Simulation summary

We ran r2SCAN on HSE06 geometries on a substitutional Pd impurity at the Ga site (PdGa) in cubic gallium(III) arsenide (net charge -1, S = 1 spin state, roughly trigonal (C_3v)) (remark: the ground state is unsure; sensitive to the k-mesh) and found that its total spin population on the As atoms is 1.06 electrons, its total spin population on the Ga atoms is 0.27 electrons and its total spin population on the Pd atoms is 0.67 electrons.